Relaxed structures from a DFT study of these cases:
- an O vacancy with added 2 H near the interface of SiO2 on the polar faces of 4H-SiC
- an O vacancy near the interface of SiO2 on the polar faces of 4H-SiC

They can include metastable forms and reference structures, such as a clean host or a free molecule. Learned potentials proposed many of the starting structures, and made any amorphous part.

A periodic cell (C91H10O62Si120), relaxed in r2SCAN:
283
Lattice="11.0972 0 0 -0.4268 11.089 0 -0.8096 0.6209 25.9901" pbc="T T T"
C 4.07 4.639 0.509
C 4.943 1.636 0.625
C 3.173 7.627 0.624
C 7.965 1.046 0.727
C 1.892 2.384 0.748
C 0.974 5.306 0.724
C 6.161 6.867 0.697
C 8.276 9.037 0.683
C 2.323 10.562 0.746
C 10.857 0.115 0.751
C 10.017 3.055 0.776
C 7.037 3.893 0.775
C 9.182 6.07 0.811
C 0.184 8.291 0.795
C 5.311 9.817 0.765
Si 3.633 2.898 1.222
Si 2.757 5.855 1.167
Si 6.6 2.177 1.34
Si 5.744 5.133 1.295
Si 7.855 7.329 1.343
Si 4.88 8.088 1.326
Si 1.897 8.82 1.335
Si 7.036 10.325 1.262
Si 4.04 11.045 1.345
Si 1.464 0.663 1.369
Si 0.61 3.58 1.375
Si 8.74 4.32 1.387
Si -0.224 6.588 1.431
Si 9.984 9.503 1.365
Si 9.638 1.367 1.485
C 2.749 5.841 3.121
C 6.593 2.149 3.228
C 3.621 2.894 3.153
C 5.729 5.111 3.193
C 7.874 7.32 3.227
C 4.877 8.071 3.21
C 1.903 8.804 3.224
C 9.998 9.52 3.249
C 7.032 10.31 3.183
C 4.035 11.034 3.228
C 1.468 0.666 3.251
C 9.601 1.386 3.321
C 0.619 3.607 3.254
C 8.735 4.354 3.259
C -0.224 6.57 3.284
Si 3.184 1.175 3.848
Si 5.308 3.384 3.837
Si 2.34 4.121 3.815
Si 4.447 6.339 3.819
Si 1.494 7.07 3.846
Si 6.589 8.569 3.831
Si 6.169 0.426 3.853
Si 0.209 1.892 3.913
Si 8.297 2.629 3.884
Si 10.444 4.841 3.887
Si 7.438 5.593 3.85
Si 9.579 7.803 3.883
Si 3.604 9.305 3.857
Si 0.616 10.024 3.872
Si 8.724 10.748 3.891
C 6.164 0.411 5.748
C 5.307 3.374 5.739
C 2.338 4.118 5.729
C 7.437 5.59 5.742
C 4.448 6.337 5.724
C 1.488 7.067 5.743
C 6.584 8.559 5.732
C 3.179 1.166 5.753
C 0.195 1.89 5.789
C 8.291 2.625 5.765
C 10.438 4.843 5.766
C 9.579 7.801 5.766
C 3.601 9.298 5.754
C 0.615 10.023 5.768
C 8.718 10.749 5.773
Si 1.475 0.661 6.4
Si 9.572 1.388 6.384
Si 6.579 2.131 6.375
Si 3.607 2.885 6.384
Si 0.634 3.621 6.379
Si 8.721 4.354 6.371
Si 5.723 5.104 6.359
Si 2.756 5.837 6.38
Si -0.223 6.572 6.37
Si 7.858 7.321 6.362
Si 4.878 8.061 6.369
Si 1.901 8.792 6.386
Si 10.004 9.525 6.396
Si 7.008 10.271 6.393
Si 4.031 11.019 6.387
C 8.72 4.348 8.249
C 5.716 5.103 8.243
C -0.223 6.573 8.247
C 7.852 7.324 8.238
C 1.469 0.661 8.291
C 9.566 1.382 8.257
C 6.571 2.118 8.259
C 3.603 2.876 8.285
C 0.634 3.619 8.258
C 2.749 5.832 8.279
C 4.876 8.055 8.266
C 1.897 8.788 8.278
C 10.001 9.526 8.281
C 7.004 10.271 8.286
C 4.024 11.012 8.286
Si 6.981 3.848 8.841
Si 9.151 6.104 8.83
Si 7.863 0.908 8.918
Si 4.872 1.642 8.942
Si 1.899 2.391 8.926
Si 10.028 3.097 8.854
Si 4.022 4.599 8.92
Si 1.042 5.337 8.913
Si 6.153 6.822 8.892
Si 3.177 7.555 8.919
Si 0.187 8.291 8.903
Si 8.285 9.037 8.906
Si 5.297 9.775 8.924
Si 2.321 10.513 8.918
Si -0.676 11.256 8.91
C 10.036 3.082 10.716
C 6.968 3.835 10.693
C 9.146 6.107 10.679
C 7.861 0.909 10.83
C 1.891 2.396 10.833
C 4.022 4.596 10.829
C 1.036 5.33 10.825
C 6.15 6.816 10.79
C 3.177 7.553 10.827
C 0.18 8.282 10.795
C 8.28 9.033 10.802
C 5.293 9.77 10.831
C 2.313 10.51 10.808
C -0.685 11.26 10.802
C 4.865 1.636 10.874
Si 8.716 4.341 11.111
Si 1.455 0.66 11.413
Si 5.754 5.078 11.399
Si -0.275 6.548 11.405
Si 7.866 7.287 11.396
Si 1.882 8.785 11.428
Si 9.998 9.527 11.403
Si 7.002 10.267 11.45
Si 9.569 1.412 11.46
Si 6.59 2.15 11.462
Si 3.584 2.887 11.505
Si 0.587 3.608 11.465
Si 2.747 5.828 11.465
Si 4.884 8.046 11.471
Si 4.006 10.983 11.49
C 8.717 4.321 12.835
C 1.454 0.657 13.269
C 5.793 5.062 13.282
C -0.307 6.517 13.307
C 7.88 7.256 13.292
C 1.861 8.778 13.306
C 9.998 9.536 13.274
C 6.997 10.263 13.341
C 9.56 1.434 13.438
C 6.599 2.159 13.397
C 0.543 3.608 13.423
C 2.76 5.838 13.376
C 4.897 8.035 13.415
C 3.998 10.962 13.419
C 3.56 2.902 13.467
Si 7.616 5.423 13.81
Si 8.335 2.866 13.904
Si 10.17 4.777 13.866
Si 4.532 6.279 13.935
Si 1.397 7.054 13.906
Si 9.574 7.795 13.866
Si 0.598 10.024 13.895
Si 8.709 10.753 13.935
Si 6.147 0.413 13.989
Si 3.136 1.13 13.968
Si 0.2 1.852 13.994
Si 5.324 3.391 13.973
Si 6.638 8.507 13.971
Si 2.225 4.172 14.062
Si 3.537 9.193 14.053
C 8.69 4.403 15.158
H 1.227 7.131 15.35
O 9.506 7.913 15.502
O 0.655 10.185 15.545
O 6.039 0.433 15.608
O 2.91 1.021 15.597
O 5.465 3.591 15.61
O 4.767 6.144 15.567
O 6.953 8.539 15.607
O 8.727 10.473 15.561
O 0.371 1.615 15.659
O 1.978 4.431 15.689
O 3.321 8.903 15.678
Si 8.45 8.977 16.144
Si 1.493 0.527 16.229
H 8.672 4.428 16.243
H 9.787 1.511 16.471
Si 5.165 4.893 16.53
O 8.977 1.777 16.934
Si 2.368 5.098 17.125
O 2.346 6.714 17.095
Si 3.028 8.189 17.125
Si 6.005 0.652 17.202
O 3.865 4.578 17.441
H 6.97 1.628 17.619
O 6.301 5.224 17.627
O 4.59 1.29 17.738
O 8.689 8.965 17.719
O 4.46 8.019 17.846
O 1.163 11.489 17.835
O 5.882 10.279 17.855
O 2.064 9.092 18.068
O 1.499 4.553 18.382
Si 9.321 2.231 18.452
O 9.104 3.852 18.538
H -0.394 1.836 18.675
Si 5.478 8.947 18.676
O 8.974 6.54 18.791
Si 1.45 10.308 18.943
Si 8.343 8.02 18.982
Si 4.489 2.129 19.13
O 6.73 8.007 19.074
Si 5.946 4.898 19.215
O 5.517 3.345 19.273
O 2.974 2.606 19.41
Si 8.82 5.101 19.527
O 8.393 1.52 19.623
O 0.024 10.009 19.639
Si 1.896 3.745 19.746
H 4.917 5.777 19.764
O 4.763 9.433 20.031
O 7.303 5.042 20.08
O 4.985 1.079 20.249
O 2.468 10.654 20.179
O 0.552 3.072 20.346
O 8.95 8.694 20.308
Si 4.03 10.707 20.677
O 9.843 4.982 20.77
Si 10.06 9.741 20.832
O 2.454 4.722 20.941
Si 8.691 1.242 21.2
O 9.293 11.076 21.326
Si -0.513 3.688 21.413
O 9.482 2.563 21.746
O 1.049 6.75 21.781
O 7.323 0.974 22.063
O -0.263 9.059 22.08
Si 1.663 5.316 22.234
O 4.516 10.668 22.225
O 0.429 4.288 22.61
Si 0.17 7.68 22.774
Si 5.64 11.562 23.002
O 9.945 6.831 23.213
O 2.551 5.601 23.552
O 5.242 1.614 23.776
O 8.842 4.468 24.091
O 1.111 7.961 24.066
O 4.078 3.717 24.204
O 6.218 10.712 24.239
O 2.644 1.579 24.347
O 9.768 2.037 24.31
O 5.109 5.99 24.323
O 3.93 8.168 24.267
O 6.664 8.278 24.269
O 2.407 10.12 24.332
O 8.738 10.37 24.326
O 0.016 11.254 24.32
Si 9.585 5.892 24.471
Si 3.697 5.196 24.624
Si 4.093 2.215 24.721
Si 5.326 7.522 24.82
Si 2.44 8.564 24.767
Si 7.323 9.697 24.815
Si 1.514 11.323 24.894
Si 9.647 11.631 24.876
Si 8.803 3.13 25.039
O 7.446 2.155 25.318
O -0.097 5.684 25.283
O 8.528 6.762 25.351
H 0.999 3.016 25.643
H 6.26 4.505 25.67
H -0.645 8.862 25.69
H 4.472 10.447 25.661

A periodic cell (C91H10O62Si120, charge +1, net moment 1 μB), relaxed in r2SCAN:
283
Lattice="11.0972 0 0 -0.4268 11.089 0 -0.8096 0.6209 25.9901" pbc="T T T"
C 4.063 4.632 0.497
C 4.934 1.631 0.638
C 3.172 7.621 0.617
C 7.963 1.037 0.727
C 0.973 5.298 0.719
C 6.16 6.859 0.691
C 8.277 9.025 0.689
C 2.319 10.556 0.748
C 10.852 0.108 0.751
C 1.888 2.378 0.75
C 10.015 3.047 0.776
C 7.035 3.885 0.77
C 9.185 6.063 0.807
C 0.184 8.285 0.794
C 5.306 9.812 0.773
Si 3.628 2.895 1.221
Si 2.756 5.849 1.158
Si 6.598 2.171 1.336
Si 5.74 5.126 1.282
Si 7.855 7.318 1.339
Si 4.879 8.08 1.32
Si 1.897 8.814 1.329
Si 7.035 10.317 1.258
Si 4.036 11.039 1.348
Si 1.461 0.657 1.365
Si 0.607 3.575 1.37
Si 8.739 4.313 1.379
Si -0.224 6.581 1.424
Si 9.983 9.496 1.363
Si 9.635 1.361 1.482
C 2.753 5.838 3.12
C 6.597 2.146 3.229
C 3.622 2.893 3.156
C 5.731 5.106 3.188
C 7.878 7.314 3.227
C 4.881 8.066 3.209
C 1.907 8.8 3.223
C 7.036 10.306 3.185
C 4.038 11.031 3.233
C 1.47 0.663 3.251
C 9.603 1.383 3.322
C 0.62 3.604 3.254
C 8.737 4.351 3.257
C -0.22 6.567 3.282
C 10.001 9.516 3.25
Si 3.187 1.173 3.842
Si 5.313 3.382 3.831
Si 2.342 4.12 3.808
Si 7.44 5.589 3.844
Si 4.452 6.335 3.812
Si 1.498 7.067 3.839
Si 6.594 8.566 3.826
Si 6.173 0.424 3.851
Si 0.212 1.89 3.908
Si 8.3 2.627 3.88
Si 10.447 4.839 3.881
Si 9.583 7.799 3.877
Si 3.609 9.301 3.851
Si 0.62 10.02 3.866
Si 8.728 10.746 3.887
C 5.316 3.375 5.74
C 2.343 4.118 5.729
C 7.445 5.59 5.745
C 4.459 6.335 5.726
C 1.494 7.067 5.743
C 6.594 8.559 5.734
C 6.173 0.413 5.753
C 3.186 1.165 5.752
C 0.202 1.891 5.789
C 8.299 2.627 5.769
C 10.444 4.844 5.768
C 9.586 7.802 5.767
C 3.611 9.297 5.752
C 0.623 10.022 5.767
C 8.726 10.751 5.776
Si 1.483 0.66 6.389
Si 9.581 1.392 6.38
Si 6.589 2.135 6.375
Si 3.615 2.885 6.371
Si 0.639 3.621 6.371
Si 8.729 4.356 6.367
Si 5.735 5.102 6.357
Si 2.766 5.838 6.367
Si -0.217 6.573 6.363
Si 7.868 7.321 6.358
Si 4.888 8.06 6.361
Si 1.911 8.792 6.375
Si 10.011 9.528 6.388
Si 7.018 10.272 6.388
Si 4.04 11.019 6.378
C 7.867 7.324 8.246
C 1.48 0.661 8.287
C 9.579 1.391 8.264
C 6.587 2.127 8.272
C 3.617 2.878 8.276
C 0.641 3.621 8.263
C 8.734 4.354 8.257
C 5.736 5.101 8.254
C 2.764 5.837 8.271
C -0.215 6.577 8.252
C 4.89 8.058 8.264
C 1.912 8.792 8.274
C 10.01 9.533 8.281
C 7.017 10.273 8.289
C 4.038 11.014 8.281
Si 9.16 6.102 8.835
Si 7.876 0.909 8.914
Si 4.884 1.643 8.929
Si 1.915 2.39 8.901
Si 10.032 3.106 8.856
Si 7.008 3.855 8.856
Si 4.036 4.601 8.903
Si 1.061 5.343 8.89
Si 6.166 6.827 8.887
Si 3.193 7.561 8.907
Si 0.202 8.304 8.883
Si 8.297 9.039 8.904
Si 5.31 9.778 8.919
Si 2.337 10.518 8.907
Si -0.664 11.263 8.904
C 10.043 3.099 10.744
C 7.011 3.847 10.738
C 9.163 6.105 10.708
C 7.879 0.912 10.831
C 1.919 2.39 10.812
C 4.037 4.599 10.812
C 1.061 5.341 10.81
C 6.167 6.823 10.789
C 3.196 7.562 10.821
C 0.199 8.307 10.78
C 8.295 9.034 10.811
C 5.31 9.777 10.833
C 2.331 10.52 10.804
C -0.672 11.272 10.806
C 4.879 1.639 10.861
Si 8.745 4.356 11.186
Si -0.239 6.583 11.344
Si 1.471 0.663 11.405
Si 6.597 2.141 11.448
Si 0.634 3.603 11.394
Si 5.759 5.09 11.386
Si 7.873 7.293 11.406
Si 1.905 8.798 11.413
Si 10.01 9.539 11.402
Si 9.579 1.414 11.464
Si 3.607 2.891 11.484
Si 2.778 5.84 11.451
Si 4.904 8.053 11.468
Si 7.018 10.27 11.451
Si 4.024 10.988 11.489
C 8.783 4.35 12.989
C 1.466 0.672 13.263
C 5.787 5.065 13.253
C -0.247 6.572 13.274
C 7.887 7.251 13.319
C 1.88 8.797 13.286
C 10.015 9.545 13.275
C 7.017 10.272 13.344
C 6.592 2.151 13.363
C 3.583 2.905 13.437
C 0.623 3.601 13.384
C 2.793 5.854 13.367
C 4.922 8.042 13.414
C 4.013 10.965 13.436
C 9.565 1.448 13.464
Si 10.405 4.839 13.567
Si 7.54 5.438 13.85
Si 8.275 2.814 13.932
Si 4.557 6.29 13.947
Si 1.458 7.086 13.904
Si 9.58 7.813 13.87
Si 0.62 10.039 13.892
Si 6.164 0.414 13.994
Si 3.152 1.146 13.959
Si 0.215 1.854 14.001
Si 5.329 3.393 13.956
Si 2.295 4.183 14.047
Si 6.653 8.527 13.986
Si 3.55 9.183 14.045
Si 8.725 10.76 13.95
C 8.086 4.22 15.257
H 1.23 7.132 15.342
O 9.525 7.932 15.499
O 0.696 10.22 15.533
O 6.15 0.491 15.623
O 2.936 1.089 15.593
O 5.439 3.588 15.586
O 4.813 6.129 15.573
O 6.978 8.569 15.617
O 3.292 8.789 15.631
O 8.751 10.507 15.575
O 0.419 1.661 15.656
O 2.008 4.426 15.657
Si 1.528 0.554 16.237
Si 8.478 9.009 16.161
H 8.244 4.313 16.328
Si 5.171 4.867 16.551
H 3.759 10.624 16.954
H 10.36 1.706 17.065
Si 2.377 5.064 17.12
O 2.381 6.678 17.101
Si 3.03 8.168 17.134
Si 5.013 11.343 17.062
H 7.538 2.082 17.358
O 3.869 4.543 17.444
O 5.067 1.679 17.737
O 6.28 5.179 17.679
O 8.737 8.973 17.723
O 4.484 8.087 17.827
O 1.238 11.486 17.829
O 9.951 1.459 17.904
O 5.983 10.335 17.915
O 2.019 9.044 18.047
O 1.48 4.481 18.326
Si 8.602 2.213 18.354
O 8.869 3.826 18.504
O 9.011 6.515 18.707
Si 5.533 8.963 18.687
Si 1.458 10.283 18.938
O 6.771 7.99 19.03
Si 8.389 7.992 18.959
Si 4.613 2.233 19.194
O 3.032 2.569 19.326
Si 5.929 5.034 19.306
Si 8.789 5.106 19.492
O 5.48 3.513 19.593
O 0.036 10.01 19.637
O 8.126 1.515 19.741
Si 1.893 3.653 19.682
H 4.909 5.982 19.741
O 7.306 5.228 20.13
O 4.823 9.423 20.051
O 2.505 10.607 20.149
O 5.005 1.052 20.208
O 0.544 2.945 20.236
O 8.997 8.621 20.298
O 9.878 4.898 20.656
Si 4.053 10.694 20.674
Si 10.065 9.716 20.819
O 2.425 4.656 20.87
Si 8.639 1.202 21.242
Si -0.499 3.597 21.314
O 9.238 11.029 21.276
O 9.488 2.508 21.717
O 1.046 6.707 21.749
O -0.249 9.041 22.067
O 7.325 0.941 22.176
Si 1.652 5.259 22.174
O 4.499 10.671 22.228
O 0.429 4.212 22.516
Si 0.186 7.65 22.748
Si 5.616 11.527 23.055
O 9.961 6.804 23.197
O 2.542 5.534 23.498
O 5.221 1.575 23.824
O 1.136 7.931 24.038
O 8.836 4.463 24.093
O 4.099 3.701 24.213
O 9.77 2.033 24.306
O 5.091 5.985 24.308
O 3.937 8.175 24.261
O 6.679 8.247 24.27
O 2.397 10.117 24.329
O 8.712 10.374 24.322
O 6.167 10.657 24.289
O 0.002 11.233 24.323
O 2.62 1.583 24.36
Si 9.592 5.881 24.464
Si 3.682 5.181 24.597
Si 4.073 2.206 24.741
Si 5.325 7.511 24.811
Si 2.442 8.559 24.754
Si 7.318 9.672 24.822
Si 1.502 11.317 24.893
Si 9.635 11.625 24.874
Si 8.801 3.122 25.035
O 7.45 2.137 25.319
O -0.091 5.667 25.278
O 8.55 6.765 25.349
H 0.997 3.011 25.644
H 6.257 4.495 25.665
H -0.645 8.857 25.689
H 4.465 10.443 25.67

A periodic cell (C91H10O62Si120, charge +2), relaxed in r2SCAN:
283
Lattice="11.0972 0 0 -0.4268 11.089 0 -0.8096 0.6209 25.9901" pbc="T T T"
C 4.056 4.633 0.503
C 4.927 1.632 0.642
C 3.164 7.621 0.623
C 7.955 1.037 0.734
C 0.966 5.299 0.725
C 6.153 6.859 0.698
C 8.269 9.025 0.696
C 10.845 0.108 0.758
C 1.88 2.379 0.756
C 10.007 3.047 0.783
C 7.027 3.886 0.778
C 9.177 6.063 0.813
C 0.176 8.285 0.802
C 5.299 9.811 0.779
C 2.312 10.556 0.754
Si 3.621 2.896 1.222
Si 2.748 5.85 1.161
Si 6.589 2.171 1.34
Si 5.733 5.127 1.285
Si 7.847 7.318 1.343
Si 4.872 8.08 1.323
Si 1.89 8.813 1.332
Si 7.028 10.317 1.261
Si 4.028 11.039 1.35
Si 1.453 0.657 1.367
Si 0.598 3.575 1.373
Si 8.732 4.313 1.383
Si -0.232 6.581 1.429
Si 9.975 9.496 1.366
Si 9.628 1.361 1.486
C 2.744 5.837 3.129
C 6.588 2.146 3.236
C 3.613 2.893 3.163
C 5.723 5.106 3.196
C 7.869 7.313 3.236
C 4.873 8.065 3.217
C 1.898 8.798 3.23
C 7.027 10.305 3.194
C 4.029 11.03 3.238
C 1.461 0.663 3.257
C 9.594 1.383 3.33
C 0.611 3.604 3.263
C 8.729 4.351 3.266
C -0.229 6.565 3.291
C 9.992 9.516 3.258
Si 3.178 1.172 3.842
Si 5.304 3.381 3.833
Si 2.332 4.119 3.811
Si 7.432 5.588 3.848
Si 4.443 6.333 3.815
Si 1.488 7.066 3.842
Si 6.586 8.564 3.829
Si 6.165 0.424 3.852
Si 0.203 1.89 3.91
Si 8.291 2.627 3.884
Si 10.437 4.838 3.885
Si 9.574 7.798 3.88
Si 3.6 9.3 3.851
Si 0.612 10.02 3.866
Si 8.719 10.747 3.89
C 5.306 3.373 5.747
C 2.33 4.116 5.739
C 4.45 6.332 5.734
C 6.586 8.556 5.744
C 6.164 0.413 5.76
C 3.176 1.163 5.756
C 0.192 1.89 5.798
C 8.29 2.627 5.78
C 10.432 4.842 5.78
C 7.436 5.588 5.756
C 1.481 7.065 5.753
C 9.576 7.801 5.776
C 3.602 9.294 5.756
C 0.614 10.021 5.772
C 8.717 10.753 5.786
Si 1.474 0.658 6.386
Si 9.573 1.394 6.386
Si 6.578 2.135 6.376
Si 3.604 2.883 6.368
Si 0.626 3.619 6.378
Si 8.719 4.354 6.372
Si 5.725 5.099 6.359
Si 2.754 5.836 6.367
Si -0.23 6.571 6.369
Si 7.861 7.317 6.363
Si 4.878 8.059 6.359
Si 1.901 8.791 6.373
Si 10.003 9.527 6.386
Si 7.008 10.271 6.386
Si 4.029 11.017 6.374
C 1.471 0.658 8.291
C 9.57 1.396 8.283
C 6.576 2.128 8.285
C 3.604 2.875 8.278
C 0.623 3.617 8.284
C 8.721 4.351 8.274
C 5.726 5.097 8.268
C 2.752 5.835 8.276
C -0.232 6.573 8.272
C 7.861 7.318 8.263
C 4.879 8.056 8.268
C 1.901 8.789 8.278
C 10.001 9.532 8.284
C 7.007 10.271 8.292
C 4.027 11.011 8.283
Si 7.866 0.905 8.91
Si 4.869 1.639 8.921
Si 1.904 2.385 8.898
Si 10.01 3.115 8.879
Si 7.002 3.854 8.867
Si 4.02 4.597 8.897
Si 1.051 5.342 8.892
Si 9.146 6.088 8.857
Si 6.153 6.827 8.882
Si 3.182 7.558 8.904
Si 0.192 8.303 8.88
Si 8.29 9.039 8.897
Si 5.3 9.776 8.914
Si 2.327 10.514 8.904
Si -0.671 11.26 8.899
C 7.869 0.907 10.832
C 1.909 2.384 10.815
C 10.012 3.114 10.804
C 6.999 3.844 10.771
C 4.017 4.594 10.81
C 1.051 5.338 10.82
C 9.144 6.082 10.761
C 6.154 6.823 10.79
C 3.186 7.559 10.824
C 0.19 8.306 10.781
C 8.289 9.037 10.808
C 5.3 9.775 10.833
C 2.321 10.515 10.805
C -0.676 11.267 10.806
C 4.861 1.633 10.858
Si 8.701 4.348 11.275
Si -0.242 6.588 11.339
Si 1.467 0.657 11.404
Si 9.574 1.396 11.449
Si 6.574 2.124 11.427
Si 0.636 3.597 11.39
Si 5.728 5.092 11.361
Si 7.858 7.308 11.386
Si 1.898 8.796 11.413
Si 10.004 9.536 11.398
Si 7.006 10.266 11.444
Si 3.598 2.887 11.483
Si 2.768 5.841 11.452
Si 4.891 8.055 11.465
Si 4.012 10.982 11.486
C 8.821 4.359 13.186
C 5.752 5.064 13.228
C 1.466 0.667 13.263
C 6.567 2.13 13.342
C -0.234 6.595 13.279
C 7.881 7.285 13.302
C 1.879 8.8 13.288
C 10.015 9.537 13.274
C 7.011 10.273 13.34
C 3.591 2.901 13.443
C 0.653 3.583 13.389
C 2.786 5.854 13.374
C 4.914 8.044 13.413
C 4.004 10.96 13.436
C 9.581 1.414 13.453
Si -0.58 4.864 13.527
Si 7.432 5.554 13.768
Si 8.25 2.651 13.868
Si 1.471 7.101 13.921
Si 9.583 7.819 13.876
Si 0.621 10.037 13.898
Si 6.146 0.392 13.997
Si 3.15 1.14 13.967
Si 0.229 1.841 14.01
Si 5.328 3.389 13.961
Si 4.536 6.301 13.952
Si 6.633 8.545 13.992
Si 8.724 10.731 13.951
Si 2.316 4.178 14.064
Si 3.543 9.184 14.052
C 8.296 4.266 14.824
H 1.226 7.136 15.355
O 9.507 7.914 15.5
O 0.689 10.218 15.536
O 6.157 0.491 15.618
O 2.931 1.085 15.596
O 5.487 3.595 15.574
H 9.064 4.529 15.564
O 4.839 6.124 15.563
O 6.971 8.566 15.615
O 3.288 8.778 15.63
O 8.748 10.495 15.572
O 0.42 1.658 15.657
O 2.008 4.423 15.664
Si 8.469 9.003 16.173
Si 1.528 0.548 16.252
Si 5.198 4.862 16.551
H 3.771 10.617 16.938
H 10.373 1.71 17.082
Si 2.394 5.059 17.133
O 2.396 6.672 17.095
Si 3.036 8.167 17.146
Si 5.021 11.338 17.066
H 7.543 2.114 17.342
O 3.888 4.532 17.425
O 5.069 1.677 17.726
O 6.313 5.178 17.662
O 8.74 8.976 17.727
O 4.493 8.087 17.823
O 1.239 11.482 17.838
O 9.935 1.435 17.895
O 5.993 10.328 17.909
O 2.021 9.043 18.048
Si 8.608 2.232 18.344
O 1.499 4.475 18.334
O 8.917 3.84 18.454
O 9.037 6.525 18.693
Si 5.543 8.958 18.692
O 6.78 7.981 19.023
Si 8.399 7.99 18.967
Si 1.46 10.278 18.953
Si 4.63 2.231 19.192
O 3.053 2.576 19.33
Si 5.965 5.027 19.295
Si 8.828 5.105 19.465
O 5.509 3.507 19.571
O 0.037 10.005 19.644
O 8.124 1.554 19.736
Si 1.91 3.652 19.698
H 4.944 5.975 19.725
O 7.346 5.213 20.108
O 4.831 9.419 20.052
O 5.022 1.042 20.194
O 0.564 2.933 20.244
O 2.514 10.604 20.152
O 8.995 8.623 20.305
O 9.913 4.893 20.63
Si 4.063 10.692 20.677
Si 10.061 9.722 20.828
O 2.432 4.665 20.877
Si 8.636 1.218 21.238
Si -0.484 3.595 21.314
O 9.23 11.039 21.26
O 9.494 2.516 21.717
O 1.042 6.715 21.753
O -0.258 9.048 22.078
O 7.324 0.953 22.172
Si 1.653 5.269 22.18
O 4.506 10.675 22.229
O 0.434 4.215 22.518
Si 0.179 7.654 22.755
Si 5.62 11.536 23.059
O 9.955 6.804 23.201
O 2.54 5.546 23.505
O 5.218 1.581 23.826
O 1.126 7.933 24.047
O 8.828 4.464 24.1
O 4.087 3.703 24.218
O 9.76 2.032 24.31
O 5.089 5.984 24.318
O 3.93 8.173 24.267
O 6.672 8.249 24.277
O 2.394 10.117 24.335
O 8.71 10.371 24.328
O 6.168 10.665 24.292
O -0.003 11.235 24.329
O 2.615 1.583 24.365
Si 9.584 5.882 24.468
Si 3.678 5.183 24.602
Si 4.067 2.207 24.742
Si 5.319 7.511 24.815
Si 2.436 8.559 24.759
Si 7.313 9.673 24.826
Si 1.496 11.317 24.897
Si 9.629 11.625 24.877
Si 8.793 3.122 25.039
O 7.442 2.138 25.327
O -0.099 5.666 25.286
O 8.544 6.766 25.357
H 0.989 3.012 25.65
H 6.25 4.495 25.672
H -0.654 8.856 25.696
H 4.459 10.442 25.675
